Within r2SCAN, DyS (dysprosium sulfide) in Fm-3m, no. 225 (remark: 4f moments left out) is found to have a magnetic moment of 0.00 μB/atom. β-SrCN2 in R-3m was studied in r2SCAN, where its magnetic moment equals 0.00 μB/atom. MgCo2V2O8 (magnesium cobalt vanadium oxide) in C2/m, no. 12 was studied in r²SCAN+U (remark: the magnetic order is undecided), where its magnetic moment equals 0.00 μB/atom. rocksalt MnN was studied in r2SCAN, where its magnetic moment equals 0.00 μB/atom. PdSO4 in Im-3m was studied in r2SCAN, where its magnetic moment equals 0.00 μB/atom. Within r²SCANh, K2HgGeO4 in I-4, no. 82 is found to have a magnetic moment of 0.00 μB/atom. Within PBE, CsSrPS4 in P2_1, no. 4 is found to have a magnetic moment of 0.00 μB/atom. Within PBE, La4Os3 intermetallic in I-43d, no. 220 is found to have a magnetic moment of 0.00 μB/atom.